First-principles data

gaseous HfCl4(NHMe2), name: tetrachloro(dimethylamine)hafnium; G0W0@ωB97X-D3(BJ)//ωB97X-D3(BJ) (remark: not checked against measurements); binding energy of occupied level 19 (counted from the highest, with levels of like energy grouped): 29.9 eV
gaseous Mo(EtCp)(CO)(NO), name: carbonyl(ethylcyclopentadienyl)(nitrosyl)molybdenum; G0W0@ωB97X-D3(BJ)//ωB97X-D3(BJ) (remark: not checked against measurements); binding energy of occupied level 19 (counted from the highest, with levels of like energy grouped): 20.6 eV; binding energy of occupied level 20 (counted from the highest, with levels of like energy grouped): 22.8 eV; binding energy of occupied level 21 (counted from the highest, with levels of like energy grouped): 24.9 eV; binding energy of occupied level 22 (counted from the highest, with levels of like energy grouped): 27.3 eV; binding energy of occupied level 23 (counted from the highest, with levels of like energy grouped): 33.5 eV; binding energy of occupied level 24 (counted from the highest, with levels of like energy grouped): 34.3 eV
gaseous AlCl(NEtMe), name: chloro(ethylmethylamido)aluminium; G0W0@ωB97X-D3(BJ)//ωB97X-D3(BJ) (remark: not checked against measurements); binding energy of occupied level 19 (counted from the highest, with levels of like energy grouped): 24.5 eV; binding energy of occupied level 20 (counted from the highest, with levels of like energy grouped): 27.6 eV
gaseous WOCl4(NHMe2), name: tetrachloro(dimethylamine)oxotungsten; G0W0@ωB97X-D3(BJ)//ωB97X-D3(BJ) (remark: not checked against measurements); binding energy of occupied level 19 (counted from the highest, with levels of like energy grouped): 23.8 eV; binding energy of occupied level 20 (counted from the highest, with levels of like energy grouped): 24.7 eV; binding energy of occupied level 21 (counted from the highest, with levels of like energy grouped): 25.3 eV; binding energy of occupied level 22 (counted from the highest, with levels of like energy grouped): 29.3 eV; binding energy of occupied level 23 (counted from the highest, with levels of like energy grouped): 29.4 eV
gaseous TiCl3(dmp), name: trichloro(3-dimethylaminopropyl)titanium; G0W0@ωB97X-D3(BJ)//ωB97X-D3(BJ) (remark: not checked against measurements); binding energy of occupied level 19 (counted from the highest, with levels of like energy grouped): 22.6 eV; binding energy of occupied level 20 (counted from the highest, with levels of like energy grouped): 23.8 eV; binding energy of occupied level 21 (counted from the highest, with levels of like energy grouped): 23.8 eV; binding energy of occupied level 22 (counted from the highest, with levels of like energy grouped): 24.2 eV; binding energy of occupied level 23 (counted from the highest, with levels of like energy grouped): 25.2 eV; binding energy of occupied level 24 (counted from the highest, with levels of like energy grouped): 29.7 eV
gaseous Cr(CO)4(NCMe), name: (acetonitrile)tetracarbonylchromium; G0W0@ωB97X-D3(BJ)//ωB97X-D3(BJ) (remark: not checked against measurements); binding energy of occupied level 19 (counted from the highest, with levels of like energy grouped): 33.2 eV; binding energy of occupied level 20 (counted from the highest, with levels of like energy grouped): 33.9 eV
gaseous Ir(iPr-amd), name: (N,N'-diisopropylacetamidinato)iridium; G0W0@ωB97X-D3(BJ)//ωB97X-D3(BJ) (remark: not checked against measurements); binding energy of occupied level 19 (counted from the highest, with levels of like energy grouped): 18.8 eV; binding energy of occupied level 20 (counted from the highest, with levels of like energy grouped): 20.3 eV; binding energy of occupied level 21 (counted from the highest, with levels of like energy grouped): 22.3 eV; binding energy of occupied level 22 (counted from the highest, with levels of like energy grouped): 23.5 eV; binding energy of occupied level 23 (counted from the highest, with levels of like energy grouped): 23.7 eV; binding energy of occupied level 24 (counted from the highest, with levels of like energy grouped): 25.0 eV
gaseous LaCl2(NEt2), name: dichloro(diethylamido)lanthanum; G0W0@ωB97X-D3(BJ)//ωB97X-D3(BJ) (remark: not checked against measurements); binding energy of occupied level 19 (counted from the highest, with levels of like energy grouped): 23.1 eV; binding energy of occupied level 20 (counted from the highest, with levels of like energy grouped): 24.7 eV; binding energy of occupied level 21 (counted from the highest, with levels of like energy grouped): 25.8 eV; binding energy of occupied level 22 (counted from the highest, with levels of like energy grouped): 26.3 eV; binding energy of occupied level 23 (counted from the highest, with levels of like energy grouped): 26.6 eV; binding energy of occupied level 24 (counted from the highest, with levels of like energy grouped): 27.9 eV
gaseous WCl5(NHtBu), name: (tert-butylamido)pentachlorotungsten; G0W0@ωB97X-D3(BJ)//ωB97X-D3(BJ) (remark: not checked against measurements); binding energy of occupied level 19 (counted from the highest, with levels of like energy grouped): 16.6 eV; binding energy of occupied level 20 (counted from the highest, with levels of like energy grouped): 17.0 eV; binding energy of occupied level 21 (counted from the highest, with levels of like energy grouped): 19.3 eV; binding energy of occupied level 22 (counted from the highest, with levels of like energy grouped): 23.1 eV; binding energy of occupied level 23 (counted from the highest, with levels of like energy grouped): 24.4 eV; binding energy of occupied level 24 (counted from the highest, with levels of like energy grouped): 24.5 eV
gaseous RhCp(CO)(PH3), name: carbonyl(cyclopentadienyl)(phosphine)rhodium; G0W0@ωB97X-D3(BJ)//ωB97X-D3(BJ) (remark: not checked against measurements); binding energy of occupied level 19 (counted from the highest, with levels of like energy grouped): 26.9 eV; binding energy of occupied level 20 (counted from the highest, with levels of like energy grouped): 33.6 eV
gaseous NiCpF, name: (cyclopentadienyl)fluoronickel; G0W0@ωB97X-D3(BJ)//ωB97X-D3(BJ) (remark: not checked against measurements); binding energy of occupied level 19 (counted from the highest, with levels of like energy grouped): 18.8 eV; binding energy of occupied level 20 (counted from the highest, with levels of like energy grouped): 23.4 eV; binding energy of occupied level 21 (counted from the highest, with levels of like energy grouped): 28.0 eV; binding energy of occupied level 22 (counted from the highest, with levels of like energy grouped): 33.7 eV
gaseous RhCp(C2Me2)(CO), name: (2-butyne)(carbonyl)(cyclopentadienyl)rhodium; G0W0@ωB97X-D3(BJ)//ωB97X-D3(BJ) (remark: not checked against measurements); binding energy of occupied level 19 (counted from the highest, with levels of like energy grouped): 18.0 eV; binding energy of occupied level 20 (counted from the highest, with levels of like energy grouped): 18.2 eV; binding energy of occupied level 21 (counted from the highest, with levels of like energy grouped): 21.8 eV; binding energy of occupied level 22 (counted from the highest, with levels of like energy grouped): 22.5 eV; binding energy of occupied level 23 (counted from the highest, with levels of like energy grouped): 23.6 eV; binding energy of occupied level 24 (counted from the highest, with levels of like energy grouped): 24.8 eV
gaseous Rh(MeCp), name: (methylcyclopentadienyl)rhodium; G0W0@ωB97X-D3(BJ)//ωB97X-D3(BJ) (remark: not checked against measurements); binding energy of occupied level 19 (counted from the highest, with levels of like energy grouped): 17.7 eV; binding energy of occupied level 20 (counted from the highest, with levels of like energy grouped): 21.1 eV; binding energy of occupied level 21 (counted from the highest, with levels of like energy grouped): 22.1 eV; binding energy of occupied level 22 (counted from the highest, with levels of like energy grouped): 23.6 eV; binding energy of occupied level 23 (counted from the highest, with levels of like energy grouped): 26.5 eV
gaseous SiCl(OMe)2, name: chlorodimethoxosilicon; G0W0@ωB97X-D3(BJ)//ωB97X-D3(BJ) (remark: not checked against measurements); binding energy of occupied level 19 (counted from the highest, with levels of like energy grouped): 31.5 eV; binding energy of occupied level 20 (counted from the highest, with levels of like energy grouped): 32.0 eV
gaseous As(OMe)2, name: dimethoxoarsenic; G0W0@ωB97X-D3(BJ)//ωB97X-D3(BJ) (remark: not checked against measurements); binding energy of occupied level 19 (counted from the highest, with levels of like energy grouped): 31.4 eV
gaseous Ir(C5Me5)(cod), name: (1,5-cyclooctadiene)(pentamethylcyclopentadienyl)iridium; G0W0@ωB97X-D3(BJ)//ωB97X-D3(BJ) (remark: not checked against measurements); binding energy of occupied level 19 (counted from the highest, with levels of like energy grouped): 14.9 eV; binding energy of occupied level 20 (counted from the highest, with levels of like energy grouped): 15.4 eV; binding energy of occupied level 21 (counted from the highest, with levels of like energy grouped): 16.0 eV; binding energy of occupied level 22 (counted from the highest, with levels of like energy grouped): 16.5 eV; binding energy of occupied level 23 (counted from the highest, with levels of like energy grouped): 16.9 eV; binding energy of occupied level 24 (counted from the highest, with levels of like energy grouped): 17.5 eV